Computed values

Crystal & Symmetry & Case & Functional & Remark & Result \\
\hline
Sb4SSe2Te3 & - & neutral vacancy on the antimony sublattice (VSb) (next to 2 S, 3 Se and 1 Te) in a sheet, 20 atoms per supercell & PBEsol & - & thickness t measured between outermost atomic centres 7.419 Å; average outward displacement of the defect's nearest neighbors 0.119 Å; maximum atomic displacement in the host lattice 0.376 Å \\
NbW2S3Se3 & - & neutral vacancy on the tungsten sublattice (VW) (site 2 of 2) in a sheet, 27 atoms per supercell & PBEsol & - & thickness t measured between outermost atomic centres 3.515 Å; average outward displacement of the defect's nearest neighbors -0.027 Å; maximum atomic displacement in the host lattice 0.105 Å \\
GeBi2Te4 & - & neutral Bi-on-Te antisite (6-fold site) in a sheet, under +1% of biaxial strain in its plane, 28-atom cell & PBEsol & - & thickness t measured between outermost atomic centres 10.86 Å; average outward displacement of the defect's nearest neighbors -0.012 Å; maximum atomic displacement in the host lattice 0.060 Å \\
Mo3S4Se2 & - & neutral sulfur antisite on the selenium site (SSe) (site 2 of 2) in a sheet, 27 atoms per supercell & PBEsol & - & thickness t measured between outermost atomic centres 3.457 Å; average outward displacement of the defect's nearest neighbors -0.007 Å; maximum atomic displacement in the host lattice 0.039 Å \\
Mg3H2Cl4 & - & (100)-cut slab, film thickness ~7 Å, plane indexed on the ordered lattice, I replacing the outermost Cl atoms & PBEsol & - & thickness t measured between outermost atomic centres 8.540 Å; substituent–host NN distance in the slab 2.670 Å \\
HfSe2 & P6_3/mmc, no. 194 & 2D slab, layer count 4 & PBE+D3(BJ) & doubtful: the cell may not be fully relaxed & thickness t measured between outermost atomic centres 22.46 Å; average interlayer distance d 6.365 Å \\
GeS & - & antimony substitutional on sulfur (SbS) in a sheet, 6.25% Sb doping & r2SCAN & - & thickness t measured between outermost atomic centres 3.092 Å; average distance from the dopant site to its 3 nearest neighbors 2.765 Å; ΔA_atom/A_atom -1.859 % \\
B2CTe & - & antimony substitutional on tellurium (SbTe) in a sheet, 11.1% Sb doping & PBEsol & - & thickness t measured between outermost atomic centres 3.304 Å; average distance from the dopant site to its 3 nearest neighbors 2.298 Å; ΔA_atom/A_atom -1.178 % \\
Sb2Te3 & - & neutral antimony antisite on the tellurium site (SbTe) (3-fold site) in a sheet, 45-atom simulation cell, biaxially strained in-plane by -2% & PBE & - & thickness t measured between outermost atomic centres 7.766 Å; average outward displacement of the defect's nearest neighbors -0.169 Å; maximum atomic displacement in the host lattice 0.174 Å \\
WTe2 & - & Bi substituting for W in a sheet, under -0.75% of biaxial strain in its plane, 25% Bi & PBE & - & thickness t measured between outermost atomic centres 4.696 Å; average distance from the dopant site to its 6 nearest neighbors 3.096 Å; ΔA_atom/A_atom 0.000 % \\
Bi5SbSeTe8 & - & neutral selenium antisite on the tellurium site (SeTe) (site 3 of 8) in a sheet, 30 atoms per supercell & PBEsol & - & thickness t measured between outermost atomic centres 7.429 Å; average outward displacement of the defect's nearest neighbors -0.096 Å; maximum atomic displacement in the host lattice 0.137 Å \\
CdCl2 & P-4m2, no. 115 & 2D slab, layer count 2 & PBE+D3(BJ) & doubtful & thickness t measured between outermost atomic centres 8.375 Å; average interlayer distance d 5.382 Å \\
H2CdO2 & - & P substituting for O in a sheet, 12.5% P & LDA & - & thickness t measured between outermost atomic centres 5.057 Å; mean separation between the doped site and its nearest neighbour (NN) 1.430 Å; ΔA_atom/A_atom 2.503 % \\
GeSb2Te4 & - & neutral Ge vacancy in a sheet, 28-atom cell & PBEsol & - & thickness t measured between outermost atomic centres 10.81 Å; average outward displacement of the defect's nearest neighbors -0.289 Å; maximum atomic displacement in the host lattice 0.299 Å \\
HfS2 & - & neutral vacancy on the hafnium sublattice (VHf) in a sheet, 36 atoms per supercell & PBE & - & thickness t measured between outermost atomic centres 2.915 Å; average outward displacement of the defect's nearest neighbors -0.039 Å; maximum atomic displacement in the host lattice 0.076 Å \\
Bi2InSbTe6 & - & neutral vacancy on the bismuth sublattice (VBi) (site 1 of 2) in a sheet, 20 atoms per supercell & PBE & - & thickness t measured between outermost atomic centres 7.732 Å; average outward displacement of the defect's nearest neighbors -0.016 Å; maximum atomic displacement in the host lattice 1.689 Å \\
Bi2Te3 & - & neutral vacancy on the tellurium sublattice (VTe) (3-fold site) in a sheet, 35 atoms per supercell & PBE & - & thickness t measured between outermost atomic centres 7.535 Å; average outward displacement of the defect's nearest neighbors -0.082 Å; maximum atomic displacement in the host lattice 0.141 Å \\
FeNiI4 & - & tellurium substitutional on iodine (TeI) (next to 3 Ni) in a sheet, 4.17% Te doping & PBEsol & - & thickness t measured between outermost atomic centres 3.868 Å; average distance from the dopant site to its 3 nearest neighbors 2.548 Å; ΔA_atom/A_atom -2.547 % \\
HfZrTaS6 & - & neutral vacancy on the sulfur sublattice (VS) (next to 1 Hf and 2 Zr) in a sheet, 27 atoms per supercell & PBE & - & thickness t measured between outermost atomic centres 3.241 Å; average outward displacement of the defect's nearest neighbors 0.370 Å; maximum atomic displacement in the host lattice 0.432 Å \\
ordered In0.5Ga0.5S & - & neutral gallium antisite on the indium site (GaIn) in a sheet, 36 atoms per supercell & PBE & - & thickness t measured between outermost atomic centres 4.970 Å; average outward displacement of the defect's nearest neighbors -0.150 Å; maximum atomic displacement in the host lattice 0.159 Å \\
GaTe & - & neutral vacancy on the gallium sublattice (VGa) in a sheet, 36 atoms per supercell & PBE & - & thickness t measured between outermost atomic centres 5.280 Å; average outward displacement of the defect's nearest neighbors -0.651 Å; maximum atomic displacement in the host lattice 1.708 Å \\
HfTe2 & - & neutral vacancy on the hafnium sublattice (VHf) in a sheet, 36 atoms per supercell & PBEsol & - & thickness t measured between outermost atomic centres 3.582 Å; average outward displacement of the defect's nearest neighbors -0.036 Å; maximum atomic displacement in the host lattice 0.071 Å \\
TaNbW2S8 & - & neutral tantalum antisite on the tungsten site (TaW) in a sheet, 36 atoms per supercell & PBE & - & thickness t measured between outermost atomic centres 3.164 Å; average outward displacement of the defect's nearest neighbors 0.039 Å; maximum atomic displacement in the host lattice 0.059 Å \\
SnGeBi4Se8 & - & lead substitutional on bismuth (PbBi) (site 3 of 4) in a sheet, 12.5% Pb doping & r2SCAN & - & thickness t measured between outermost atomic centres 10.76 Å; average distance from the dopant site to its 6 nearest neighbors 3.056 Å; ΔA_atom/A_atom 0.546 % \\
WSeS & - & arsenic substitutional on selenium (AsSe) in a sheet, 25% As doping & PBEsol & - & thickness t measured between outermost atomic centres 3.410 Å; average distance from the dopant site to its 3 nearest neighbors 2.563 Å; ΔA_atom/A_atom -0.517 % \\
Sn2SeS3 & - & neutral S-on-Sn antisite (next to 4 S and 2 Se) in a sheet, 36-atom cell & PBE & - & thickness t measured between outermost atomic centres 3.277 Å; average outward displacement of the defect's nearest neighbors -0.116 Å; maximum atomic displacement in the host lattice 0.125 Å \\
Li2AgSn2 & - & (001)-cut slab, film thickness ~10 Å, plane indexed on the ordered lattice, Cd replacing the outermost Li atoms & PBEsol & doubtful & thickness t measured between outermost atomic centres 8.392 Å; substituent–host NN distance in the slab 2.834 Å \\
CaH4CdO4 & - & neutral vacancy on the hydrogen sublattice (VH) (site 2 of 2) in a sheet, 20 atoms per supercell & PBE & - & thickness t measured between outermost atomic centres 4.173 Å; average outward displacement of the defect's nearest neighbors 0.107 Å; maximum atomic displacement in the host lattice 0.165 Å \\
ordered Sn0.75Si0.25S2 & - & neutral vacancy on the sulfur sublattice (VS) (site 2 of 3) in a sheet, 24 atoms per supercell & PBEsol & - & thickness t measured between outermost atomic centres 3.236 Å; average outward displacement of the defect's nearest neighbors 0.091 Å; maximum atomic displacement in the host lattice 0.534 Å \\
Hf2ZrTiS8 & - & neutral vacancy on the sulfur sublattice (VS) (next to 1 Hf and 2 Ti) in a sheet, 36 atoms per supercell & PBEsol & - & thickness t measured between outermost atomic centres 3.100 Å; average outward displacement of the defect's nearest neighbors 0.399 Å; maximum atomic displacement in the host lattice 0.409 Å \\
TiAsCl & - & neutral vacancy on the chlorine sublattice (VCl) in a sheet, 36 atoms per supercell & PBEsol & - & thickness t measured between outermost atomic centres 3.164 Å; average outward displacement of the defect's nearest neighbors 0.286 Å; maximum atomic displacement in the host lattice 0.320 Å \\
Sb2SSeTe & - & neutral vacancy on the selenium sublattice (VSe) in a sheet, 35 atoms per supercell & PBEsol & - & thickness t measured between outermost atomic centres 6.979 Å; average outward displacement of the defect's nearest neighbors -0.170 Å; maximum atomic displacement in the host lattice 0.405 Å \\